Calculated properties

wurtzite GaN in P6_3mc, No. 186, B–Ca defect pair (B_{Ga}–Ca_{Ga}), charge -1, atom: N with 1 B at 1.46 Å, 2 Ga at 1.94 Å and 1 Ca at 2.28 Å, 1.5 Å from the defect by r2SCAN ΔSCF (remark: such values missed their lab check) => core-level N 1s binding-energy shift (relative to the perfect crystal) -0.70 eV, initial-state part of the N 1s shift (relative to the perfect crystal) -0.99 eV, final-state (screening) part of the N 1s shift (relative to the perfect crystal) 0.29 eV
cubic diamond (C), N–S defect pair (N_{C}–S_{C}), charge 0, spin 1/2, about Cs symmetry, nucleus: C with 4 C at 1.53 to 1.58 Å, 2.95 Å from the atom with the most spin, mean of 2 alike by HSE06 (remark: this charge is never the stable one) => principal ¹³C hyperfine value (smallest in size) 48.5 MHz, principal ¹³C hyperfine value (middle in size) 49.0 MHz, principal ¹³C hyperfine value (largest in size) 51.4 MHz, core-polarization part of the isotropic ¹³C hyperfine coupling 0.79 MHz
NiAl in Pm-3m, No. 221, in shear on (110) along [1-10], other stresses relaxed by RPBE => true shear stress (at 42% shear strain) 13.6 GPa, true shear stress (at 45.5% shear strain) 15.5 GPa
NbN in P-6m2, No. 187, vacancy-assisted Pt migration, on Nb's site, paired with a vacancy of Nb by RPBE on r2SCAN geometries (remark: not checked against measurements; activation energies built on it missed their lab check) => migration barrier (within the (001) plane) 2.99 eV, upper bound on the migration barrier (in all three dimensions) 3.58 eV, top of the highest hop in which the guest moves (above the lowest guest-vacancy pair) 2.69 eV
complexation reaction [Ge(OH)4] + C6H6O → [Ge(C6H5O)(OH)3(H2O)] in water, ligand, in any protonation state: phenolate by LC-ωPBE-D3(BJ)/SMD//B3LYP-D4 with no outer waters (remark: not checked against measurements, and ωB97M-V/SMD's mean absolute error on binding constants is 9.3 log units) => log10 of the equilibrium constant at 25 °C -7.7
single hafnium atom on the (110) face of aluminum by RPBE (remark: the same calculation in r2SCAN+rVV10 missed its lab check on metal adatoms; the adatom is metastable, as it's lower once it enters or rearranges the surface) => adsorption energy from the free atom (negative if bound) -4.921 eV
reaction of OH⁻ with Si(CF3)(OH)2-OSiH3 in water that breaks the Si-O bond (cluster model of a low-k film or silane monolayer), 3 further explicit waters, etchant at 1 mol/L, associative path by ωB97M-V/SMD//B3LYP-D4 (remark: this method missed its lab check) => Gibbs energy of the reactant complex relative to the separated reactants (25 °C) -35.9 kJ/mol, Gibbs energy of the first transition state relative to the separated reactants (Si-O forms and 2 H transfers, 25 °C) 12.2 kJ/mol, Gibbs energy of the intermediate relative to the separated reactants (adduct, 25 °C) -50.9 kJ/mol, Gibbs energy of the second transition state relative to the separated reactants (Si-O breaks, 25 °C) -4.0 kJ/mol, Gibbs energy of the product complex relative to the separated reactants (25 °C) -27.5 kJ/mol
baddeleyite (ZrO2), Au substituting for Zr (Au_{Zr}), charge -3, atom: Zr with 7 O at 1.97 to 2.39 Å and 1 Au at 2.84 Å, 2.8 Å from the defect by HSE06 ΔSCF on r2SCAN geometries (remark: such values missed their lab check, which had only other elements) => core-level Zr 3d binding-energy shift (relative to the perfect crystal) -0.68 eV
gaseous GeMe(OMe)3, name: trimethoxy(methyl)germane by G0W0@ωB97X-D3(BJ)//ωB97X-D3(BJ) (remark: not checked against measurements) => binding energy of occupied level 14 (counted from the highest, with levels of like energy grouped) 22.1 eV, binding energy of occupied level 15 (counted from the highest, with levels of like energy grouped) 23.3 eV, binding energy of occupied level 16 (counted from the highest, with levels of like energy grouped) 30.4 eV, binding energy of occupied level 17 (counted from the highest, with levels of like energy grouped) 31.1 eV
CH3CCH* → CH3CC* + H* on Al/Cu-terminated θ-CuAl2(101) by RPBE//rev-vdW-DF2 (remark: not checked against measurements) => reaction energy (each species adsorbed separately) 0.95 eV
Ga(CH3)3 + NH2 → Ga(CH2)(CH3)2 + NH3 (abstraction, gas phase) by PBE0-D3(BJ)//ωB97X-D3(BJ) => reaction enthalpy at 298 K -31.5 kJ/mol
reaction Ru(C2H5)Cp(CO)2* → Ru(C2H4)Cp(CO)2* + H* on Ru(0001) precovered with 10.1 O per nm², 1.59 nm² cell by harmonic transition-state theory on RPBE//rev-vdW-DF2 (remark: any barrier to entering the layer is left out; may be too fast, as any rise to the separated fragments isn't counted) => log10 of the reaction probability per collision from the gas (300 °C, if the layer doesn't block it) -21.4
bimolecular gas-phase exchange MoO2Br2 + Ga(CH3)3 → MoO2(CH3)Br + Ga(CH3)2Br by PBE0-D3(BJ)//ωB97X-D3(BJ) (remark: not checked against measurements) => activation enthalpy at 298 K (from separated reactants, singlet path) -2.5 kJ/mol
Ga adatom on freestanding 1T-PtSe2 (monolayer) with an isolated Pt vacancy by HSE06+rVV10 on r2SCAN+rVV10 geometries (remark: the same calculation in r2SCAN+rVV10 missed its lab check) => energy relative to the free atom (at the transition state for passing through) -2.18 eV, energy relative to an adatom on the pristine sheet (at the transition state for passing through) -0.45 eV
CoSi in P2_13, No. 198, freestanding 1.1 nm (100) film, 20 atomic layers, both faces Co/Si-terminated and cut 0.87 Å above the next Co/Si layer, with 5.2 Cl atoms/nm² adsorbed in an ordered layer on the top face by PBEsol on rescaled r2SCAN geometries (remark: functionals differ widely on its moments) => largest atomic magnetic moment 0.00 μB
In-Zn-O in the amorphous phase (In:Zn at. ratio 1:3), Zn atom (bonded to 4 O at 1.89 to 2.08 Å) (the higher in coupling of 2 such), defect-free, quenched sample 6 by r2SCAN with semicore states (remark: such values missed their lab check; a learned potential made the glass; the sign means little, as η is near 1) => quadrupole coupling C_Q of ⁶⁷Zn -18.8 MHz
the gas-phase protolysis SnHCl3 + H2 → SnH2Cl2 + HCl by ωB97M-V//ωB97X-D3(BJ) (remark: this method missed its lab check on activation energies) => activation enthalpy at 298 K (from separated reactants, singlet path) 187.8 kJ/mol
CN adsorbed on Ir(111) precovered with 5.8 N per nm², 1.03 nm² cell by rev-vdW-DF2 => shortest bond from adsorbate C to surface Ir 1.96 Å, C-N bond length within the adsorbate 1.17 Å
the reactant complex of the gas-phase ligand exchange ZrH2Cl2 + AlH3 → ZrH3Cl + AlH2Cl, singlet by ωB97M-V//ωB97X-D3(BJ) (remark: not checked against measurements) => enthalpy at 298 K relative to the separated reactants -171.8 kJ/mol
a free-standing (110) film of 6 cation layers cut from rutile (P42/mnm) TiO2, 2×1 cell, bare, doped with 2 Dy for Ti and 1 O vacancy per 38 Å² cell, dopants in the outermost cation layer by one-shot HSE06 on r2SCAN+rVV10 orbitals and geometries (remark: not checked against measurements; includes a lasting rearrangement of the host) => solution energy (taking up bixbyite Dy2O3 and giving off rutile TiO2) 0.328 eV per Dy
clean (111) surface of copper, C atom (bonded to 3 H and C; one of 6 alike) of intact adsorbed Mo(NtBu)2(NMe2)2, coverage 0.67 per nm² by r2SCAN on r2SCAN+rVV10 geometries (remark: the hole is probably overscreened in this small cell; a charge-transfer final state, so the main line may lie higher) => Bader charge of C (with the core hole, counting its charge) -1.09 e, adsorbate's gain of Bader electrons with the core hole (which overstates the charge transfer) 0.63
gaseous As(iPr)Cl2, name: dichloro(isopropyl)arsine by G0W0@ωB97X-D3(BJ)//ωB97X-D3(BJ) => binding energy of occupied level 1 (counted from the highest, with levels of like energy grouped) 9.7 eV, binding energy of occupied level 2 (counted from the highest, with levels of like energy grouped) 11.4 eV, binding energy of occupied level 3 (counted from the highest, with levels of like energy grouped) 11.7 eV, binding energy of occupied level 4 (counted from the highest, with levels of like energy grouped) 12.5 eV, binding energy of occupied level 5 (counted from the highest, with levels of like energy grouped) 12.8 eV, binding energy of occupied level 6 (counted from the highest, with levels of like energy grouped) 13.2 eV
polar orthorhombic (Pca21) HfO2 with Mg on 3.12% of the cation sites and Nb on 6.25% of the cation sites, stress-free, one quasi-random Hf29Nb2MgO64 cell, lowest unconstrained path found for polarization reversal in 32 formula units by r2SCAN (remark: not checked against measurements) => switching barrier 59.3 meV per formula unit
A-type La2O3, Zr–vacancy defect pair (Zr_{La}–V_{O}), charge -2, spin 3/2, on the O site with 4 La at a mean 2.39 Å, about C3v symmetry, nucleus: O with 1 Zr at 2.06 Å and 3 La at 2.41 to 2.61 Å, 2.61 Å from the atom with the most spin, mean of 3 alike by DD-PBE0 on HSE06 geometries => isotropic ¹⁷O hyperfine coupling a -1.61 MHz, axial ¹⁷O hyperfine coupling b (A∥ = a + 2b) 1.24 MHz, quadrupole coupling eQVzz/h of ¹⁷O -1.28 MHz, net spin on the atom (in its Voronoi cell) 0.113 electrons